When Hg substituting for Al in CuAlGeSe4 (I-4) (1 in 5) is calculated with DFT (PBE) (remark: doubtful: it includes the strain energy of another functional's geometry), the ΔE_sub is 2.32 eV.
When Zn substituting for Ga in GaBP2 (R3m) (under +1% of biaxial strain in the (0001) plane ({111} on the underlying cubic axes), 1 in 7) is calculated with PET-OMat-S (machine-learned potential), the ΔE_sub is 0.52 eV.
We ran DFT (PBE) on Cu on the Co site (Cu_Co) in CaF2-type cobalt disilicide (substitution level 1/8) and found that its ΔE_sub is 1.39 eV.
When Hg on the Al site (Hg_Al) in AlB₃N₄ (Pm) (substitution level 1/4) is calculated with rev-vdW-DF2, the ΔE_sub is 6.49 eV.
When Al on the Sn site (Al_Sn) in ordered Sn₀.₁₂₅Si₀.₃₇₅Ge₀.₅ (P4̄3m) (substitution level 1/4) is calculated with DFT (PBEsol) (remark: doubtful), the ΔE_sub is 0.01 eV.
When Zr substituting for Ti in rhombohedral BaTiO3 (R3m) (under +1% of biaxial strain in the (0001) plane, 1 in 7) is calculated with rev-vdW-DF2 (remark: doubtful: it includes the strain energy of another functional's geometry), the ΔE_sub is -0.83 eV.
When Cl on the O site (Cl_O) (next to 1 Ir and 2 Ti) in IrO₄Ti (Cmmm) (substitution level 1/16) is calculated with DFT (PBEsol), the ΔE_sub is 2.05 eV.
We ran DFT (PBE) on Pb on the In site (Pb_In) (site 1 of 2) in ordered In₀.₅Ga₀.₅P (P3m1) (substitution level 1/8) (remark: doubtful: it includes the strain energy of another functional's geometry) and found that its ΔE_sub is 1.44 eV.
When B on the Ge site (B_Ge) in chalcopyrite CaGeN₂ (substitution level 1/8) is calculated with DFT (PBEsol), the ΔE_sub is 1.01 eV.
We ran r²SCAN+rVV10 on Cd substituting for In (next to 1 In and 3 Te) in In3GaTe2Se2 (P3m1) (1 in 12) (remark: doubtful: it includes the strain energy of another functional's geometry) and found that its ΔE_sub is 0.79 eV.
We ran PET-OMAD-S (machine-learned potential) on P on the S site (P_S) in copper(I) sulfide (I4₁/amd) (+0.75% biaxial strain in the (001) plane, 1/8 doping) and found that its ΔE_sub is 0.78 eV.
When Sn on the Pb site (Sn_Pb) in Ge₂PbSi (R3m) (substitution level 1/7) is calculated with DFT (LDA), the ΔE_sub is -0.43 eV.
When Cu on the Ag site (Cu_Ag) in AgIn (P6̄m2) (substitution level 1/18) is calculated with DFT (PBE), the ΔE_sub is 0.32 eV.
When Mg on the In site (Mg_In) in ordered Ga₀.₅In₀.₅N (R3̄m) (substitution level 1/7) is calculated with DFT (LDA) (remark: doubtful: it includes the strain energy of another functional's geometry), the ΔE_sub is -1.65 eV.
When P on the Ge site (P_Ge) (site 1 of 2) in ordered Si₂.₅Ge₁.₅C (C2) (substitution level 1/9) is calculated with PET-MAD-S 1.6+D3(BJ) (machine-learned potential), the ΔE_sub is 0.05 eV.
When Sb on the Se site (Sb_Se) in ordered PbS₀.₇₅Se₀.₂₅ (Pmmm) (substitution level 1/4) is calculated with DFT (r2SCAN) (remark: doubtful), the ΔE_sub is 2.14 eV.